| compound | space group | system | theory | result |
|---|---|---|---|---|
| Ir7Ni | Fm-3m, no. 225 | +3% [110] uniaxial strain, lateral dimensions fixed | PBEsol | DOS near EF (about ±0.2 eV) 1.148 states/eV per atom; spin polarization near the Fermi level 0.82 %; maximum local spin moment 0.891 μ_B; total energy per atom referenced to zero strain 23.45 meV atom⁻¹; uniaxial stress (tension positive) 17.42 GPa |
| TaHf2S4Se2 | P3m1 | - | r2SCAN-L | DOS near EF (about ±0.2 eV) 0.365 states/eV per atom |
| Al2Co2NiRu | P3m1, no. 156 | - | PBEsol | DOS near EF (about ±0.2 eV) 0.841 states/eV per atom; spin polarization near the Fermi level 5.68 %; maximum local spin moment 0.732 μ_B |
| Mg4RhPd2Ag | R-3m | -1.5% biaxial strain in the (11-20) plane | vdW-DF2 | DOS near EF (about ±0.2 eV) 0.409 states/eV per atom |
| MnPd6Zr | P4/mmm, no. 123 | - | HSE06 | DOS near EF (about ±0.2 eV) 0.293 states/eV per atom; spin polarization near the Fermi level -8.53 %; maximum local spin moment 4.539 μ_B |
| Ti2Mo5 | C2/m | - | HSE06 | DOS near EF (about ±0.2 eV) 0.607 states/eV per atom |
| Nb4TaW5 | P4/mmm, no. 123 | - | PBEsol | DOS near EF (about ±0.2 eV) 0.640 states/eV per atom |
| Al2LaSiZn | I4mm, no. 107 | - | r2SCAN | DOS near EF (about ±0.2 eV) 0.473 states/eV per atom |